| formula | symmetry | theory | result |
|---|---|---|---|
| SrIr₄Ga₂Ge₄ | No. 121 | r2SCAN | electric field gradient Vzz at Sr 7.56 ×10²¹ V/m²; electric field gradient asymmetry η at the strontium nucleus 0.00; modulus of the strontium nuclear quadrupole coupling e²Qq/h 55.7 MHz; highest pure quadrupole resonance frequency of strontium 9.29 MHz; electric field gradient Vzz at Ga -11.8 ×10²¹ V/m²; electric field gradient asymmetry η at the gallium nucleus 0.69 |
| BaPd₃Sn₂ | No. 183 | r2SCAN | electric field gradient Vzz at Ba 15.2 ×10²¹ V/m²; electric field gradient asymmetry η at the barium nucleus 0.00; modulus of the barium nuclear quadrupole coupling e²Qq/h 87.0 MHz; highest pure quadrupole resonance frequency of barium 43.5 MHz; electric field gradient Vzz at Pd 5.83 ×10²¹ V/m²; electric field gradient asymmetry η at the palladium nucleus 0.20 |